transition-state theory on optB88-vdW//r2SCAN+rVV10 gives the reaction MoOF3* + H2 → MoHOF2* + HF on amorphous Al2O3 with 7.2 OH nm⁻² after the reaction O-H* + MoOF4 → O-MoOF3* + HF (1.11 nm² surface unit cell, gas-phase pressure of 10 Pa) (remark: not checked against measurements; a lower path may exist; one patch of a glass that a learned potential made; the slab has a lower form) a common logarithm of the net per-site reaction rate in s⁻¹ at 150 °C, competition from other reactions ignored of -13.5, a common logarithm of the net per-site reaction rate in s⁻¹ at 250 °C, competition from other reactions ignored of -10.4, a common logarithm of the net per-site reaction rate in s⁻¹ at 350 °C, competition from other reactions ignored of -8.4 and a common logarithm of the net per-site reaction rate in s⁻¹ at 450 °C, competition from other reactions ignored of -6.9.
transition-state theory on r2SCAN+rVV10 gives the reaction C4H12NOSi* + H* → C4H13NOSi at a full inhibitor layer of bis(dimethylamino)dimethylsilane (bound by SiMe2(NMe2)2 + H* → SiC4H12N* + C2H7N; 2.8 per nm²) on Co native oxide surface model: wurtzite CoO(0001), 5.7 OH/nm², all bridging (1.40 nm² of surface per supercell) (remark: this method missed its lab check on layers' densities and losses; the saddle may be that of another motion) a common logarithm of the net per-site reaction rate in s⁻¹ at 150 °C, competition from other reactions ignored of -11.0, a common logarithm of the net per-site reaction rate in s⁻¹ at 250 °C, competition from other reactions ignored of -5.0, a common logarithm of the net per-site reaction rate in s⁻¹ at 350 °C, competition from other reactions ignored of -1.2 and a common logarithm of the net per-site reaction rate in s⁻¹ at 450 °C, competition from other reactions ignored of 1.1.
transition-state theory on r2SCAN+rVV10 gives the reaction Hf(NEtMe)4 → Hf(NEtMe)3* + NEtMe* (with further changes of bonds; Hf(NEtMe)4 = tetrakis(ethylmethylamido)hafnium) on NiSi(010) (bare, space group Pnma, shortest axis b) (2.26 nm² surface unit cell, gas-phase pressure of 10 Pa) (remark: this method missed its lab check on sticking probabilities; other bonds change too; the product can fall back, so it assumes a further step that takes 1 s; the saddle may be that of another motion; the slab has a lower form; with estimated vibrations) a common logarithm of the net per-site reaction rate in s⁻¹ at 150 °C, competition from other reactions ignored of -10.4, a common logarithm of the net per-site reaction rate in s⁻¹ at 250 °C, competition from other reactions ignored of -8.3, a common logarithm of the net per-site reaction rate in s⁻¹ at 350 °C, competition from other reactions ignored of -6.8 and a common logarithm of the net per-site reaction rate in s⁻¹ at 450 °C, competition from other reactions ignored of -6.0.
transition-state theory on r2SCAN+rVV10 predicts that the reaction TiBr4 → TiBr3* + Br* at a full inhibitor layer of aniline (bound by aniline → C6H6N* + ½ H2; 1.9 per nm²), less one molecule per cell, on clean Ru(0001) surface (1.57 nm² surface unit cell, gas-phase pressure of 10 Pa) (remark: not checked against measurements; from a constrained structure, not a true saddle; other bonds change too; with estimated vibrations) has a common logarithm of the net per-site reaction rate in s⁻¹ at 250 °C, competition from other reactions ignored of 4.1, a common logarithm of the net per-site reaction rate in s⁻¹ at 400 °C, competition from other reactions ignored of 4.0 and a common logarithm of the net per-site reaction rate in s⁻¹ at 550 °C, competition from other reactions ignored of 4.0.
transition-state theory on ωB97M-V//r2SCAN+rVV10 gives the reaction O-H* + Ru(EtCp)(NC4H4) → O-Ru(NC4H4)* + EtCpH (Ru(EtCp)(NC4H4) = (ethylcyclopentadienyl)(pyrrolyl)ruthenium) on non-crystalline SiO2 with 4.1 surface OH groups per square nanometer (1.45 nm² surface unit cell, gas-phase pressure of 10 Pa) (remark: r2SCAN+rVV10 missed its lab check on sticking probabilities; a lower path may exist; an upper limit; one patch of a glass that a learned potential made; the adsorbed and transition states count from slightly different forms of the surface; the reference surface relaxed to a lower form; the slab has a lower form) a common logarithm of the net per-site reaction rate in s⁻¹ at 150 °C, competition from other reactions ignored of -18.3, a common logarithm of the net per-site reaction rate in s⁻¹ at 250 °C, competition from other reactions ignored of -12.3, a common logarithm of the net per-site reaction rate in s⁻¹ at 350 °C, competition from other reactions ignored of -9.6 and a common logarithm of the net per-site reaction rate in s⁻¹ at 450 °C, competition from other reactions ignored of -7.8.
transition-state theory on HSE06-D3(BJ)//r2SCAN+rVV10 predicts that the reaction Mo(CO)2(NO)* + H2 → Mo(CO)(NO)(H2)* + CO on β-Si3N4(0001) with 6.0 OH and 6.0 NH per nm², carrying the product of O-H* + Mo(MeCp)(CO)2(NO) → O-Mo(CO)2(NO)* + MeCpH (1.50 nm² surface unit cell, gas-phase pressure of 10 Pa) (remark: not checked against measurements; a higher saddle may lie on the way; the precursor's own reaction is doubtful; the saddle may be that of another motion; the slab has a lower form) has a common logarithm of the net per-site reaction rate in s⁻¹ at 150 °C, competition from other reactions ignored of -8.3, a common logarithm of the net per-site reaction rate in s⁻¹ at 250 °C, competition from other reactions ignored of -5.9, a common logarithm of the net per-site reaction rate in s⁻¹ at 350 °C, competition from other reactions ignored of -4.3 and a common logarithm of the net per-site reaction rate in s⁻¹ at 450 °C, competition from other reactions ignored of -3.2.
transition-state theory on optB88-vdW//r2SCAN+rVV10 predicts that the reaction MoH(C5H5)2* + H2 → MoH2(C5H5)2* + H* (with that H on an atom that held the fragment, and then MoC10H12 leaves to the gas) on amorphous TiO2 surface with an OH density of 4.1 nm⁻² and chemisorbed O-MoH(C5H5)2* formed when MoCp2H2 reacts at O-H* and releases H2 (1.46 nm² surface unit cell, gas-phase pressure of 10 Pa) (remark: not checked against measurements; an approximate top, which may be no true saddle; an upper limit; one patch of a glass that a learned potential made; with estimated vibrations) has a common logarithm of the net per-site reaction rate in s⁻¹ at 150 °C, competition from other reactions ignored of -4.2, a common logarithm of the net per-site reaction rate in s⁻¹ at 250 °C, competition from other reactions ignored of -2.7, a common logarithm of the net per-site reaction rate in s⁻¹ at 350 °C, competition from other reactions ignored of -1.6 and a common logarithm of the net per-site reaction rate in s⁻¹ at 450 °C, competition from other reactions ignored of -0.8.
transition-state theory on r2SCAN+rVV10 gives the reaction CCTBA → Co2(CO)5(C6H10)* + CO* (CCTBA = dicobalt hexacarbonyl tert-butylacetylene) at a full inhibitor layer of butanethiol (bound by BuSH → C4H9S* + ½ H2; 5.6 per nm²) on TiN (100), bare (1.78 nm² surface unit cell, gas-phase pressure of 10 Pa) (remark: not checked against measurements; from a constrained structure, not a true saddle; its electronic state is in doubt; the final products' energy is unknown; the reference layer relaxed to a lower form; with estimated vibrations) a common logarithm of the net per-site reaction rate in s⁻¹ at 150 °C, competition from other reactions ignored of -74.5, a common logarithm of the net per-site reaction rate in s⁻¹ at 250 °C, competition from other reactions ignored of -60.7 and a common logarithm of the net per-site reaction rate in s⁻¹ at 350 °C, competition from other reactions ignored of -51.3.
transition-state theory on rev-vdW-DF2//r2SCAN+rVV10 gives the reaction [C6H5N]H* + Hf(NEtMe)4 → [C6H5N]Hf(NEtMe)3* + HNEtMe (Hf(NEtMe)4 = tetrakis(ethylmethylamido)hafnium) at a full inhibitor layer of aniline (bound by aniline + OH* → C6H6N* + H2O; 4.2 per nm²), less one molecule per cell, on non-crystalline HfO2 with 6.7 surface OH groups per square nanometer (1.19 nm² surface unit cell, gas-phase pressure of 10 Pa) (remark: not checked against measurements; crowded by its periodic images; one patch of a glass that a learned potential made; with estimated vibrations) a common logarithm of the net per-site reaction rate in s⁻¹ at 150 °C, competition from other reactions ignored of -7.8, a common logarithm of the net per-site reaction rate in s⁻¹ at 250 °C, competition from other reactions ignored of -7.0 and a common logarithm of the net per-site reaction rate in s⁻¹ at 350 °C, competition from other reactions ignored of -6.4.
transition-state theory on optB88-vdW//r2SCAN+rVV10 predicts that the reaction Ru(tmm)(CO)3 → Ru(tmm)(CO)2* + CO* (Ru(tmm)(CO)3 = tricarbonyl(trimethylenemethane)ruthenium) at a full inhibitor layer of butylphosphonic acid (bound by BuPO3H2 → PC4H10O3* + ½ H2; 5.4 per nm²), less one molecule per cell, on clean Co(0001) surface (1.47 nm² surface unit cell, gas-phase pressure of 10 Pa) (remark: not checked against measurements; from a constrained structure, not a true saddle; the final products' energy is unknown; the inhibitors move aside, over an unknown barrier; the top may be a constrained point on the way into the layer; with estimated vibrations) has a common logarithm of the net per-site reaction rate in s⁻¹ at 150 °C, competition from other reactions ignored of -50.2, a common logarithm of the net per-site reaction rate in s⁻¹ at 250 °C, competition from other reactions ignored of -40.8 and a common logarithm of the net per-site reaction rate in s⁻¹ at 350 °C, competition from other reactions ignored of -34.4.
transition-state theory on rev-vdW-DF2//r2SCAN+rVV10 predicts that the reaction Ru(cymene)(chd·H)* + H2 → Ru(chd·H)(H2)* + cymene (with the co-reactant's H-H bond parted) on hydroxylated monoclinic ZrO2(-111), with 4.5 bridging OH per nm², carrying the product of O-H* + Ru(cymene)(chd) → O-Ru(cymene)(chd·H)* (1.33 nm² surface unit cell, gas-phase pressure of 10 Pa) (remark: not checked against measurements; a higher saddle may lie on the way; a lower path may exist; the adsorbed product is no minimum; the saddle covers only part of the step) has a common logarithm of the net per-site reaction rate in s⁻¹ at 150 °C, competition from other reactions ignored of -12.8, a common logarithm of the net per-site reaction rate in s⁻¹ at 250 °C, competition from other reactions ignored of -8.6, a common logarithm of the net per-site reaction rate in s⁻¹ at 350 °C, competition from other reactions ignored of -5.8 and a common logarithm of the net per-site reaction rate in s⁻¹ at 450 °C, competition from other reactions ignored of -3.9.
transition-state theory on rev-vdW-DF2//r2SCAN+rVV10 gives the reaction O-H* + Hf(NMe2)4 → O-Hf(NMe2)3* + HNMe2 (Hf(NMe2)4 = tetrakis(dimethylamido)hafnium) at a full inhibitor layer of pyridine (bound by pyridine → pyridine*; 1.9 per nm²), less one molecule per cell, on disordered RuO2 layer on Ru(0001), with 3.8 OH per nm² (a model of ruthenium's native oxide) (1.57 nm² cell, gas at 10 Pa) (remark: not checked against measurements; from a constrained structure, not a true saddle; its electronic state is in doubt; one patch of a glass that a learned potential made; with estimated vibrations) a common logarithm of the net per-site reaction rate in s⁻¹ at 150 °C, competition from other reactions ignored of 4.1, a common logarithm of the net per-site reaction rate in s⁻¹ at 250 °C, competition from other reactions ignored of 4.1 and a common logarithm of the net per-site reaction rate in s⁻¹ at 350 °C, competition from other reactions ignored of 4.0.
transition-state theory on optB88-vdW//r2SCAN+rVV10 gives the reaction MoCp2H2 → MoH(C5H5)2* + H* (MoCp2H2 = bis(cyclopentadienyl)dihydridomolybdenum) at a full inhibitor layer of butanethiol (bound by BuSH → C4H9S* + ½ H2; 6.1 per nm²) on clean W(110) surface (1.48 nm² surface unit cell, gas-phase pressure of 10 Pa) (remark: not checked against measurements; from a constrained structure, not a true saddle; other bonds change too; the final products' energy is unknown; the inhibitors move aside, over an unknown barrier; with estimated vibrations) a common logarithm of the net per-site reaction rate in s⁻¹ at 150 °C, competition from other reactions ignored of -88.0, a common logarithm of the net per-site reaction rate in s⁻¹ at 250 °C, competition from other reactions ignored of -71.4 and a common logarithm of the net per-site reaction rate in s⁻¹ at 350 °C, competition from other reactions ignored of -60.0.
transition-state theory on rev-vdW-DF2//r2SCAN+rVV10 predicts that the reaction [C4H9S]* + Al(iBu)3 → iBu* + [C4H9S]Al(iBu)2 (Al(iBu)3 = triisobutylaluminium) at a full inhibitor layer of butanethiol (bound by BuSH → C4H9S* + ½ H2; 5.9 per nm²) on clean Mo(110) surface (1.54 nm² surface unit cell, gas-phase pressure of 10 Pa) (remark: not checked against measurements; an inhibitor lifts off the surface, over an unknown barrier; from a constrained structure, not a true saddle; the final products' energy is unknown; with estimated vibrations) has a common logarithm of the net per-site reaction rate in s⁻¹ at 150 °C, competition from other reactions ignored of -72.0, a common logarithm of the net per-site reaction rate in s⁻¹ at 250 °C, competition from other reactions ignored of -58.9 and a common logarithm of the net per-site reaction rate in s⁻¹ at 350 °C, competition from other reactions ignored of -50.0.
transition-state theory on rev-vdW-DF2//r2SCAN+rVV10 gives the reaction O-H* + HfCp(NMe2)3 → O-Hf(NMe2)3* + CpH (HfCp(NMe2)3 = (cyclopentadienyl)tris(dimethylamido)hafnium) on non-crystalline InGaZnO4 with 6.9 surface OH groups per square nanometer (1.16 nm² surface unit cell, gas-phase pressure of 10 Pa) (remark: this method missed its lab check on sticking probabilities; a higher saddle may lie on the way; crowded by its periodic images; one patch of a glass that a learned potential made; the slab has a lower form) a common logarithm of the net per-site reaction rate in s⁻¹ at 150 °C, competition from other reactions ignored of 4.1, a common logarithm of the net per-site reaction rate in s⁻¹ at 250 °C, competition from other reactions ignored of 4.1, a common logarithm of the net per-site reaction rate in s⁻¹ at 350 °C, competition from other reactions ignored of 4.0 and a common logarithm of the net per-site reaction rate in s⁻¹ at 450 °C, competition from other reactions ignored of 4.0.
transition-state theory on r2SCAN+rVV10 gives the reaction C5H4N* + H2 → pyridine + H* at a full inhibitor layer of pyridine (bound by pyridine → C5H4N* + ½ H2; 4.2 per nm²) on clean Pt(111) surface (1.67 nm² surface unit cell, gas-phase pressure of 10 Pa) (remark: this method missed its lab check on layers' densities and losses; the loss may only thin the layer) a common logarithm of the net per-site reaction rate in s⁻¹ at 150 °C, competition from other reactions ignored of -2.0, a common logarithm of the net per-site reaction rate in s⁻¹ at 250 °C, competition from other reactions ignored of -0.5, a common logarithm of the net per-site reaction rate in s⁻¹ at 350 °C, competition from other reactions ignored of 0.2 and a common logarithm of the net per-site reaction rate in s⁻¹ at 450 °C, competition from other reactions ignored of 0.7.
transition-state theory on r2SCAN+rVV10 predicts that the reaction Cl* + PH2(tBu) → PH(tBu)* + HCl (PH2(tBu) = (tert-butyl)phosphine) on chlorine-passivated Si0.5Ge0.5(100)-(2×1) surface with a single Cl on every dimer atom (1.22 nm² surface unit cell, gas-phase pressure of 10 Pa) (remark: this method missed its lab check on sticking probabilities; a lower, reacted state exists; one random arrangement of the alloy) has a common logarithm of the net per-site reaction rate in s⁻¹ at 150 °C, competition from other reactions ignored of -5.9, a common logarithm of the net per-site reaction rate in s⁻¹ at 250 °C, competition from other reactions ignored of -4.8, a common logarithm of the net per-site reaction rate in s⁻¹ at 350 °C, competition from other reactions ignored of -4.0 and a common logarithm of the net per-site reaction rate in s⁻¹ at 450 °C, competition from other reactions ignored of -3.4.
transition-state theory on rev-vdW-DF2//r2SCAN+rVV10 predicts that the reaction CH3O3S* → CH3O2S* + O* at a full inhibitor layer of methanesulfonic acid (bound by MeSO3H → CH3SO3* + ½ H2; 5.4 per nm²) on bare Cu(111) (1.48 nm² cell) (remark: r2SCAN+rVV10 missed its lab check on layers' densities and losses; faster ways of decomposing weren't searched; other bonds change too; the initial surface has a lower form; the product can fall back, so it assumes a further step that takes 1 s; the products may lie far above their lowest places; with estimated vibrations) has a common logarithm of the net per-site reaction rate in s⁻¹ at 150 °C, competition from other reactions ignored of -7.4, a common logarithm of the net per-site reaction rate in s⁻¹ at 250 °C, competition from other reactions ignored of -6.0, a common logarithm of the net per-site reaction rate in s⁻¹ at 350 °C, competition from other reactions ignored of -5.0 and a common logarithm of the net per-site reaction rate in s⁻¹ at 450 °C, competition from other reactions ignored of -4.4.
transition-state theory on rev-vdW-DF2//r2SCAN+rVV10 gives the reaction O-H* + HfCl4 → O-HfCl3* + HCl at a full inhibitor layer of trimethoxy(propyl)silane (bound by Si(nPr)(OMe)3 + H* → SiC5H13O2* + CH4O; 2.0 per nm²), less one molecule per cell, on amorphous WO3 with 4.1 OH/nm² (model of the native oxide on W) (1.46 nm² surface unit cell, gas-phase pressure of 10 Pa) (remark: not checked against measurements; an unconfirmed saddle; one patch of a glass that a learned potential made; other bonds change too; with estimated vibrations) a common logarithm of the net per-site reaction rate in s⁻¹ at 150 °C, competition from other reactions ignored of -2.2, a common logarithm of the net per-site reaction rate in s⁻¹ at 250 °C, competition from other reactions ignored of -0.4 and a common logarithm of the net per-site reaction rate in s⁻¹ at 350 °C, competition from other reactions ignored of -0.4.
transition-state theory on optB88-vdW//r2SCAN+rVV10 predicts that the reaction O-H* + RuCp2 → O-Ru(C5H5)* + CpH (RuCp2 = bis(cyclopentadienyl)ruthenium) on Si(100)-2×1 fully covered by H–Si–Si–OH dimers with the same orientation along the row (1.18 nm² surface unit cell, gas-phase pressure of 10 Pa) (remark: r2SCAN+rVV10 missed its lab check on sticking probabilities; an upper limit; with estimated vibrations) has a common logarithm of the net per-site reaction rate in s⁻¹ at 150 °C, competition from other reactions ignored of -14.2, a common logarithm of the net per-site reaction rate in s⁻¹ at 250 °C, competition from other reactions ignored of -10.8, a common logarithm of the net per-site reaction rate in s⁻¹ at 350 °C, competition from other reactions ignored of -8.9 and a common logarithm of the net per-site reaction rate in s⁻¹ at 450 °C, competition from other reactions ignored of -7.7.
transition-state theory on HSE06-D3(BJ)//r2SCAN+rVV10 predicts that the reaction O-[C3H9Si]* + Ru(EtCp)2 → O-Ru(EtCp)* + [C3H9Si]EtCp (Ru(EtCp)2 = bis(ethylcyclopentadienyl)ruthenium) at a full inhibitor layer of (dimethylamino)trimethylsilane (bound by SiMe3(NMe2) + H* → SiC3H9* + C2H7N; 2.8 per nm²) on (0001) facet of wurtzite-type ZnO bearing 5.6 bridging hydroxyl (OH) groups per square nanometer (1.44 nm² surface unit cell, gas-phase pressure of 10 Pa) (remark: not checked against measurements; from a constrained structure, not a true saddle; the final products' energy is unknown; the polar slab has an unscreened field; with estimated vibrations) has a common logarithm of the net per-site reaction rate in s⁻¹ at 150 °C, competition from other reactions ignored of -70.7, a common logarithm of the net per-site reaction rate in s⁻¹ at 250 °C, competition from other reactions ignored of -57.4 and a common logarithm of the net per-site reaction rate in s⁻¹ at 350 °C, competition from other reactions ignored of -48.3.
transition-state theory on optB88-vdW//r2SCAN+rVV10 gives the reaction HfCp(NMe2)3 → Hf(NMe2)3* + C5H5* (HfCp(NMe2)3 = (cyclopentadienyl)tris(dimethylamido)hafnium) on TiC (100), bare (1.21 nm² surface unit cell, gas-phase pressure of 10 Pa) (remark: r2SCAN+rVV10 missed its lab check on sticking probabilities; a higher saddle may lie on the way; a structure isn't fully relaxed; the product can fall back, so it assumes a further step that takes 1 s; the saddle covers only part of the step; with estimated vibrations) a common logarithm of the net per-site reaction rate in s⁻¹ at 150 °C, competition from other reactions ignored of -8.8, a common logarithm of the net per-site reaction rate in s⁻¹ at 250 °C, competition from other reactions ignored of -11.0, a common logarithm of the net per-site reaction rate in s⁻¹ at 350 °C, competition from other reactions ignored of -12.4 and a common logarithm of the net per-site reaction rate in s⁻¹ at 450 °C, competition from other reactions ignored of -13.4.
transition-state theory on optB88-vdW//r2SCAN+rVV10 predicts that the reaction O-[C5H13O2Si]* + MoCl5 → O-MoCl4* + [C5H13O2Si]Cl at a full inhibitor layer of trimethoxy(propyl)silane (bound by Si(nPr)(OMe)3 + H* → SiC5H13O2* + CH4O; 1.6 per nm²) on amorphous Ta2O5 with 4.7 OH per nm² (1.27 nm² cell, gas at 10 Pa) (remark: not checked against measurements; an unconfirmed saddle; one patch of a glass that a learned potential made; the slab has a lower form; with estimated vibrations) has a common logarithm of the net per-site reaction rate in s⁻¹ at 250 °C, competition from other reactions ignored of -5.4, a common logarithm of the net per-site reaction rate in s⁻¹ at 400 °C, competition from other reactions ignored of -4.3 and a common logarithm of the net per-site reaction rate in s⁻¹ at 550 °C, competition from other reactions ignored of -3.6.